Simulation summary

monoclinic Rb2KNaCa4I12(001) surface (space group #12) | r²SCAN+rVV10 | ionisation energy 4.88 eV
monoclinic Sc2Zr3S9 (space group #12) | r2SCAN meta-GGA | Wulff-averaged surface energy 0.40 J/m^2 | area fraction of the dominant facet family in the Wulff shape 42 % | ECS flatness 2.49 | equilibrium crystal shape (ECS) elongation 1.01 | sphericity of the Wulff shape 0.79 | 5 nm particle formation energy -1.838 eV per atom
rhombohedral Li2IrAl2 (space group #166) | r2SCAN meta-GGA | mean atomic volume 14.3 Å³/atom
monoclinic Cs2Ag2PdTe3 (space group #11) | r²SCAN+rVV10 | elastic shear modulus 11 GPa | Young's modulus 30 GPa